When a neutral N monovacancy (V<sub>N</sub>) (site 2 of 2) in Sr<sub>3</sub>MnN<sub>3</sub> (Cmcm) (28-atom cell, from the pure elements) is calculated with PET-OMat-S (machine-learned potential), the ΔE<sub>f</sub> is 2.51 eV.